Simulation summary

Q: What does PBEsol on r2SCAN+rVV10 geometries give for wurtzite ZnO with Fe replacing Zn at the 180° domain wall on (21-30) (IDB* structure, kink-kink separation 2.5 cells, kink-mediated wall motion using the existing kinks, defect charge state q = +1, areal density 1/(89 Å²) on the wall) (remark: not checked against measurements; uncorrected for its images' field, which can attract the wall)?
A: The defect–domain-wall binding energy (positive = attractive) is 0.080 eV and the absolute domain-to-domain energy difference of the defect is 0.001 eV.

Q: What does HSE06 hybrid DFT give for a vanadium-on-Si substitution in zircon-type ZrSiO4 (remark: a charge may not be stable; the carriers may be the host's own; this method missed its lab check)?
A: The lowest stable net charge is -2 e.

Task: estimate the r2SCAN meta-GGA result for dissolved Si in PtAl2 (Fm-3m) (rich limits set by the pure elements or spontaneous vacancies, ignoring other compounds) (remark: this method missed its lab check).
Answer: Q (V_Al mechanism, equilibrium, Pt-rich, from the most stable site) 2.40 eV and equilibrium Ea for Al-vacancy-assisted diffusion from the ground-state site, Al-rich 5.11 eV

Q: What does HSE06 hybrid DFT give for a Ga-site vacancy next to a Hf-on-Ga substitution in zinc blende GaAs (F-43m) (at the lowest point of the migration energy curve) (remark: a rival form or path lies close; the same calculation in r2SCAN missed its lab check)?
A: The relaxation volume in charge state -2 with the Fermi level at the valence band maximum is -3.6 Å^3 and the relaxation volume ΔV_rel of the -2 charge state, Fermi energy at the conduction band edge is -41.1 Å^3.

Task: estimate the HSE06 + a hydrogenic model with r2SCAN's band mass result for interstitial Cu in BiSbTe3 (P2/m) (an ordered alloy) (remark: an unsure finite-size correction; a lower state may be missing; spin-orbit coupling matters here, and is left out; less sure for a partly filled d or f shell; this method missed its lab check).
Answer: (+/0) CTL above the VBM 0.63 eV and (+/0) CTL below the CBM 0.00 eV

Task: estimate the HSE06 hybrid DFT result for a Pd-on-Cd substitution in zinc blende CdS (F-43m).
Answer: E_ZPL (hole capture, initial charge -1) 1.53 eV, relaxation energy for hole capture in charge state -1 0.26 eV, mean phonon energy Eph for capture of a hole by the -1 charge state 29 meV, lower bound on the Huang–Rhys factor S for hole capture in charge state -1 8.9, classical barrier height Eb for nonradiative h⁺ capture at q = -1 1.55 eV and luminescence peak if a centre of charge -1 captures a hole radiatively 1.27 eV

Task: estimate the LAK on r2SCAN geometries result for an O atom (bonded to 1 Ga and 3 Zn; to 2 Ga and 2 Zn without the defect; 1.87 Å from the defect) at an O vacancy (charge +2; the missing O was bonded to 4 Zn; nearest metals Zn at 1.9 Å, Zn at 2.1 Å, Zn at 2.4 Å, Zn at 3.0 Å and Zn at 3.3 Å) in amorphous gallium-zinc oxide (1:2 Ga:Zn) (remark: such values missed their lab check; a learned potential made the glass; the sign means little, as η is near 1).
Answer: ¹⁷O quadrupole coupling constant (C_Q) -2.57 MHz

Task: estimate the DD-PBE0 on HSE06 geometries result for an Al-site vacancy next to an Y-on-Al substitution in wurtzite AlN (P6_3mc) (charge 0, spin 3/2, about Cs symmetry, nucleus: N with 3 Al at 1.87 to 1.90 Å and 1 Y at 2.61 Å, 3.46 Å from the atom with the most spin).
Answer: isotropic part of the nitrogen-14 hyperfine tensor 5.30 MHz, dipolar hyperfine coupling T of ¹⁴N (A∥ = A_iso + 2T) 3.14 MHz, e²Qq/h (¹⁴N) 0.65 MHz and integrated spin magnetization in the atom's Voronoi volume 0.192 electrons

Q: What does RPBE//rev-vdW-DF2 give for the reaction AlH2(Me-amd)* → AlH(Me-amd)* + H* on Al/Sc-terminated Al3Sc(111) (Me-amd: N,N'-dimethylacetamidinate) (remark: no saddle, as the path falls straight to the products; the top lies below the separated reactants or products)?
A: The apparent barrier along the proposed path, referenced to the gas-phase reactant is -0.61 eV.

Task: estimate the transition-state theory with Eckart tunneling on PW6B95-D3(BJ)//ωB97X-D3(BJ) result for the gas-phase ligand exchange SiH2I2 + Al(N(CH3)2)3 → SiHI2N(CH3)2 + AlH(N(CH3)2)2 (remark: not checked against measurements; part of the path wasn't followed, so the barrier may be higher; a far lower saddle may exist; overstated, as the saddle lies below the reactants).
Answer: log10 of the high-pressure-limit rate constant (cm³ molecule⁻¹ s⁻¹) at 100 °C -14.4, log10 of the high-pressure-limit rate constant (cm³ molecule⁻¹ s⁻¹) at 200 °C -14.7, log10 of the high-pressure-limit rate constant (cm³ molecule⁻¹ s⁻¹) at 300 °C -14.8 and log10 of the high-pressure-limit rate constant (cm³ molecule⁻¹ s⁻¹) at 400 °C -15.0

Task: estimate the r2SCAN meta-GGA result for a Ga atom (bonded to 4 O; 3.85 Å from the defect) at an O vacancy (charge 0; the missing O was bonded to 2 In and 1 Zn; nearest metals In at 1.7 Å, In at 2.2 Å, Zn at 2.4 Å, In at 3.0 Å and In at 3.1 Å) in amorphous InGaZnO_x (In/Ga/Zn molar ratio 2/1/3) (remark: not checked against measurements; a learned potential made the glass; with the core hole its sign may differ).
Answer: ΔEB(Ga 1s, initial state) with respect to the pristine-film Ga average 0.08 eV and ΔEB(Ga 1s, initial state) with respect to the same site in the defect-free cell 0.03 eV

Task: estimate the r2SCAN meta-GGA result for an O atom (bonded to 2 In and 1 Ga; 3.17 Å from the defect) at an O vacancy holding one H (charge -1; as H on metal; the missing O was bonded to 1 In and 2 Ga; nearest metals Ga at 1.7 Å, Ga at 1.9 Å, In at 1.9 Å, In at 3.2 Å and In at 3.3 Å) in amorphous indium-gallium oxide (2:1 In:Ga) (remark: such values missed their lab check; a learned potential made the glass; it may ionize in a larger cell; metals trap two of the electrons, and in HSE06 such forms are almost never as stable as charge +1; the sign means little, as η is near 1).
Answer: ¹⁷O quadrupole coupling constant (C_Q) 4.51 MHz and EFG asymmetry parameter η 0.99

Task: estimate the HISS result for Cu_Ga-H complex near the a-SiO2/a-InGaZnO4 interface (2.8 Å from interface 1 on the amorphous InGaZnO4 side) (remark: one site in one model; a broken-symmetry spin state; not checked against measurements).
Answer: energy released on binding a free H atom, with the Fermi level at the valence-band maximum of amorphous InGaZnO4 5.68 eV

Q: What does TASK give for H interstitial near the amorphous Y2O3/amorphous SiO2 interface (distance to interface 1 = 1.3 Å, in a-SiO2, CN(O) = 1 at q = +1, CN(Si) = 1 at q = -1) (remark: one site in one model; a metastable level in HSE06; the same calculation in HSE06 missed its lab check)?
A: The +1/0 CTL referenced to the VBM of amorphous Y2O3 is 5.03 eV.

Q: What does HISS give for V_O in a-In-Si-O (In:Si = 5:1) (over 23 sampled electron-trap-capable sites, EC − EF = 0 eV) (remark: a learned potential made the glass; not checked against measurements)?
A: The sites stable in the +2 charge state, as a share of all sites is 70 % and the sites stable in the 0 charge state, as a share of all sites is 30 %.

Task: estimate the harmonic transition-state theory on optB88-vdW//rev-vdW-DF2 result for the reaction Co(CH3C(CH2)CH3)(tmeda)Cl* → Co(tmeda)Cl* + CH3C(CH2)CH3* on Al/Co-terminated CoAl(110) (tmeda: tetramethylethylenediamine) (remark: the same calculation in rev-vdW-DF2 missed its lab check on barriers).
Answer: log10 of the reverse reaction rate per site in s⁻¹ at unit coverages and 300 °C 0.1

Q: What does r2SCAN meta-GGA give for Al substituting for W at the coincidence interface of tetragonal WSi2(110) with Ta-terminated WC-type TaN(0001) (interfacial solute density of one atom per 0.71 nm², 4:9 surface cells in coincidence at 0.2°, TaN side strained by 3.1% and 2.3%) (remark: not checked against measurements; an idealized interface, with no sites tried inside the TaN)?
A: The E_seg,min (from a substitutional site in bulk WSi2, negative if bound) is -2.12 eV.

Q: What does r2SCAN ΔSCF give for an In atom (neighbours O at 2.06, 2.06, 2.10, 2.13 and 2.33 Å; nearest metal Ga at 3.00 Å) in amorphous InGaZnO_x (In/Ga/Zn molar ratio 3/1/1) (defect-free quenched configuration #5) (remark: not checked against measurements; a learned potential made the glass)?
A: The In 3d core-level binding energy shift relative to the In average in the defect-free film is -0.06 eV.

Q: What does harmonic transition-state theory on r2SCAN+rVV10//rev-vdW-DF2 give for the reaction C2H5* → C2H4* + H* on Al/Cu-terminated η2-CuAl(001) (axes b < c < a) (remark: the same calculation in rev-vdW-DF2 missed its lab check on barriers)?
A: The log10 k_fwd (s⁻¹) at 200 °C is -1.2, the log10 k_fwd (s⁻¹) at 300 °C is 1.1, the log10 k_fwd (s⁻¹) at 400 °C is 2.7 and the log10 of the reverse reaction rate per site in s⁻¹ at unit coverages and 300 °C is 3.4.

Task: estimate the r2SCAN meta-GGA result for cubic BN (F-43m) with Ge at 6.25% of the B positions and a dopant density of 5.3 × 10²¹ /cm³ (regularly spaced neutral dopants, constrained to the pristine r2SCAN cell) (remark: not checked against measurements).
Answer: (EF − E_CBM)_SOC − (EF − E_CBM)_noSOC for the rigid-band pristine host with the same number of electrons 0.000 eV

Q: What does ωB97M-V//ωB97X-D3(BJ) give for the exit-channel complex of the gas-phase MoO2I2 + TiCl4 → MoO2ClI + TiCl3I ligand exchange (spin singlet) (remark: not checked against measurements)?
A: The H − H(separated reactants) at 298 K is 11.7 kJ mol⁻¹.

Task: estimate the harmonic transition-state theory on r2SCAN+rVV10//rev-vdW-DF2 result for the reaction Al(N(CH3)2)3* → Al(N(CH3)2)2* + N(CH3)2* on Al/Ni-terminated NiAl(110) precovered with 2.4 dmap per nm² (1.64 nm² cell, dmap: 1-dimethylamino-2-propoxide) (remark: the same calculation in rev-vdW-DF2 missed its lab check on clean surfaces' barriers; the surface itself rearranges; the layer rearranges into a higher form than its reference, and a lower one may exist; the layer has a lower arrangement that the search missed; may be too fast, as any rise to the separated fragments isn't counted).
Answer: log10 k_fwd (s⁻¹) at 200 °C 4.8, log10 k_fwd (s⁻¹) at 300 °C 6.3 and log10 k_fwd (s⁻¹) at 400 °C 7.4

Task: estimate the r2SCAN-D4/SMD//B3LYP-D4 result for the breaking of the Ga-P bond in a cluster model of GaP, Ga(OH)2(H2O)-PH2, on reaction with H3PO4 in the aqueous phase (3 added explicit waters, c(etchant) = 1 mol/L, via initial addition of the new group to the metal) (remark: this method missed its lab check; includes the metal's uptake of water; the metal may hold too few waters).
Answer: free energy of the hydrogen-transfer transition state TS2 with respect to the isolated reactants at 25 °C 3.5 kJ mol⁻¹

Task: estimate the DD-PBE0 on HSE06 geometries result for a Cu-on-Hf substitution in zircon-type HfSiO4 (charge 0, spin 3/2, about Cs symmetry, nucleus: O with 1 Si at 1.67 Å and 1 Hf at 2.15 Å, 2.88 Å from the atom with the most spin) (remark: a lower, rearranged state exists; the ground state is unsure).
Answer: ¹⁷O isotropic hyperfine coupling constant -17.4 MHz, anisotropic ¹⁷O hyperfine coupling constant b (A∥ = a + 2b) -40.1 MHz, e²qQ/h for ¹⁷O -13.3 MHz and integrated spin magnetization in the atom's Voronoi volume 0.765 electrons

Task: estimate the PBE0-D3(BJ)//ωB97X-D3(BJ) result for the product complex of the gas-phase protolysis Rh(EtCp)(chd) + N2H4 → Rh(NH2NH)(chd) + EtCpH (singlet; EtCpH: 1-ethylcyclopentadiene, chd: 1,3-cyclohexadiene) (remark: not checked against measurements).
Answer: H − H(separated reactants) at 298 K 97.1 kJ mol⁻¹

Q: What does r2SCAN+rVV10 give for the short-circuited Mo(110)/Pca2_1-Hf0.5Zr0.5O2(001)/Mo(110) heterostructure (8 cation planes thick, ordered alloy, bcc Mo strained to fit the film, abrupt single-domain model, polarization counted from cubic fluorite, with V in place of all the outermost cations and 1/2 O added for each outermost cation at its top interface, polarized toward the top interface) (remark: not checked against measurements; sensitive to spin)?
A: The top-contact Schottky barrier for electrons minus that of the stoichiometric contact is 0.82 eV.

Task: estimate the DFT-LDA result for a rocksalt-structured MgO/ZnO superlattice with (110) interfaces (2/1 cation-layer stacking, stress-free) (remark: not checked against measurements).
Answer: ΔE vs. 0.667 rocksalt MgO + 0.333 wurtzite ZnO 58.1 meV per formula unit

Q: What does r2SCAN on r2SCAN+rVV10 geometries give for one N2 molecule in vitreous WO3 (remark: not checked against measurements; a learned potential made the glass; its cells are open ones, with large voids; in some cells counted from a lower form of the glass)?
A: The solution energy at the most stable site (relative to the free gas, negative if bound, median of 3 cells) is -0.11 eV.

Task: estimate the r2SCAN ΔSCF result for a Mg-on-Si substitution next to an As-on-Si substitution in 4H-SiC (P6_3mc) (4H polytype, charge -1, on the Si site with 4 C at 1.88 to 1.89 Å, atom: As with 4 C at 1.85 to 1.94 Å, part of the defect) (remark: such values missed their lab check).
Answer: ΔEB(As 3d) relative to As_Si (q = +1) -0.96 eV, initial-state As 3d binding-energy shift with respect to the As_Si defect with charge +1 -0.96 eV and final-state component of the As 3d CLS (vs. As_Si with q = +1) 0.00 eV

Task: estimate the RPBE//rev-vdW-DF2 result for the reaction Ru(hfac)2(CO)2* → Ru(hfac)(CO)2* + hfac* on Ru(0001) precovered with 5.0 H per nm² (1.59 nm² cell, hfac: hexafluoroacetylacetonate) (remark: the search may have missed a lower arrangement of the layer; the clean surface was searched harder than the layer; DFT didn't follow the whole path; the clean surface's value is doubtful; it binds differently on the clean surface; the top lies below the separated reactants or products).
Answer: TS energy shift, covered minus clean surface, gas-referenced 0.24 eV

Task: estimate the HSE06 on r2SCAN geometries result for an O atom (bonded to 3 In; 3.27 Å from the defect) at interstitial H (charge +1; as a hydroxyl; nearest metals In at 2.4 Å, In at 2.6 Å, Zn at 2.8 Å, In at 2.8 Å and In at 2.8 Å) in amorphous indium-zinc oxide (5:1 In:Zn) (remark: such values missed their lab check; a learned potential made the glass).
Answer: ¹⁷O quadrupole coupling constant (C_Q) 4.44 MHz

Task: estimate the PBEsol on r2SCAN geometries result for Ir diffusion by exchange with a vacancy in cubic W (Pm-3n) (replacing tungsten, with a tungsten-site vacancy as its partner) (remark: not checked against measurements).
Answer: barrier to long-range 3D migration 3.40 eV, highest transition-state energy among the impurity hops, referenced to the ground-state impurity–vacancy complex 3.38 eV and binding energy of the solute–vacancy pair (positive values mean binding) 0.30 eV